Computed values

[r2SCAN] AlBeLa₃S₇ (101̄1) surface (space group No. 173): surface energy σ = 0.72 J/m^2
[r2SCAN+rVV10] Li2TlBr5 (space group Cm), (010) surface: surface energy σ = 0.22 J/m^2